First-principles data

InGa2Al2Sb5 (R3m), (11-20) surface, 8.9 Å film by LDA → electron affinity χ 4.13 eV
In₂AlAs₃(100) surface (#119), 4.2-Å-thick slab by HSEsol → electron affinity χ 3.44 eV
Ge₂N₂O(010) surface (#36), 5.8-Å-thick slab by HSE06@PBE → electron affinity χ 4.58 eV
Sc₂InAl₂N₅(100) surface (#12), 17.6-Å-thick slab by LDA → electron affinity χ 3.82 eV
HfO₂ (hafnium(IV) oxide) (#137), (100) face, 7.1-Å-thick slab by PBE → electron affinity χ 1.99 eV [experiment: HfO2 (phase not stated): electron affinity = 2.7 eV]
monoclinic AlGaO3 (C2/m), (100) surface, 17.7 Å film by PBE → electron affinity χ 3.76 eV
TlAs (F-43m), (110) surface, 13.5 Å film by PBEsol → electron affinity χ 4.55 eV
MgO (magnesium monoxide) (#225), (001) face, 10.5-Å-thick slab by PBE+D2 → electron affinity χ 1.57 eV [experiment: MgO (Fm-3m): electron affinity = 0.85 eV]